According to LDA, In2Sc3N5 [C2/m] has a CBM effective mass of 0.55 m_0.

At the PBE+D2 level, AlAgSi2N4 [I-4] shows a CBM effective mass of 0.33 m_0.

At the GGA-PBEsol level, SnSiO4 [Cmmm] shows a CBM effective mass of 0.27 m_0.

According to r²SCAN, Cd3HgS2Se2 [Pmm2] has a CBM effective mass of 0.08 m_0.